AuAg15In4 [P4/mmm], Ga substituting for In (site 2 of 2), 1 in 8 / DFT (PBEsol) / substitutional energy 0.18 eV
Ca2Zn3Ga4Si [C222], Sn_Ga defect (site 3 of 3), substituted fraction x = 1/12 / DFT (PBEsol) / substitutional energy 0.55 eV
M'-type YTaO4, Ca_Ta defect, substituted fraction x = 1/4 / hybrid DFT (HSE06) (remark: doubtful: it includes the strain energy of another functional's geometry) / substitutional energy 9.03 eV
Cd5Hg3Se4Te4 [Pm], P_Te defect (site 1 of 4), substituted fraction x = 1/8 / PET-OMat-S (machine-learned potential) / substitutional energy 1.29 eV
Na3Bi [P-3c1], Ge_Bi defect, substituted fraction x = 1/6 / r²SCAN+D3(BJ)-ATM / substitutional energy 2.07 eV
W2TiSi2C5 [P3m1], Al substituting for Si (site 2 of 2), 1 in 8 / r²SCAN+SOC (remark: doubtful: it includes the strain energy of another functional's geometry) / substitutional energy -0.34 eV
FeAl6 [Cmcm], Ni_Al defect (site 3 of 3), substituted fraction x = 1/24 / DFT (PBEsol) / substitutional energy -0.29 eV
Cu3Sn [P63/mmc], Re substituting for Cu, 1 in 18 / r²SCAN+SOC / substitutional energy 1.79 eV
α-KB3H8, Ga_B defect (4-fold site), substituted fraction x = 1/12 / AM05 (remark: doubtful: it includes the strain energy of another functional's geometry) / substitutional energy 0.95 eV
1T-PtSe2 [P-3m1], Ta_Pt defect, substituted fraction x = 1/18 / SevenNet-0 (machine-learned potential) (remark: doubtful: it includes the strain energy of another functional's geometry) / substitutional energy -1.27 eV
YRh2Sn [I4/mmm], Ga_Sn defect, substituted fraction x = 1/8 / PET-OMAD-S (machine-learned potential) / substitutional energy 0.08 eV
Ge3SiC [Cm], N substituting for C (next to 3 Ge and 1 Si), 1 in 6 / DFT-LDA (remark: doubtful: it includes the strain energy of another functional's geometry) / substitutional energy -1.05 eV
BaSrHgSn [F-43m], Si substituting for Sn, 1 in 8 / MACE-MPA-0 (machine-learned potential) / substitutional energy 0.95 eV
Co2AlSi2 [P-3m1], vanadium incorporated on the Al sublattice, substituted fraction x = 1/6 / r²SCAN+SOC (remark: doubtful: it includes the strain energy of another functional's geometry) / substitutional energy 0.60 eV
tetragonal LaVO4 [I41/amd], Ca substituting for La, 1 in 6 / r²SCAN+rVV10 / substitutional energy 4.68 eV
LaLuCu2O2Se2 [P4mm], F_O defect, substituted fraction x = 1/8 / SevenNet-l3i5 (machine-learned potential) / substitutional energy -0.37 eV
Zr3PtPd2Al3 [P31m], Ni_Pd defect, substituted fraction x = 1/6 / DFT (PBEsol) / substitutional energy 0.37 eV
RbLiZnO2 [I-4m2], Na_Li defect, substituted fraction x = 1/5 / r²SCAN+rVV10 (remark: doubtful: it includes the strain energy of another functional's geometry) / substitutional energy 1.65 eV
Mg3Sc2Ru [P4/mmm], Cd substituting for Mg (next to 12 Mg), 1 in 27 / r²SCAN+rVV10 / substitutional energy -0.24 eV
D022 TaAl3, Li_Ta defect, substituted fraction x = 1/9 / DFT (PBEsol) / substitutional energy 1.19 eV
ZrAuGaSn [Pmmm], Zn_Ga defect, substituted fraction x = 1/8 / r²SCAN+D3(BJ) / substitutional energy -0.01 eV
high-temperature BaSiO3, Sn_Si defect, substituted fraction x = 1/8 / r²SCAN+rVV10 / substitutional energy 5.25 eV
Sc2Cu3Ga [R-3m], Si substituting for Ga, 1 in 4 / r²SCAN+D3(BJ)-ATM / substitutional energy -0.39 eV
NiAs-type AlP, Mo_Al defect, substituted fraction x = 1/24 / r²SCAN+D3(BJ)-ATM / substitutional energy 0.67 eV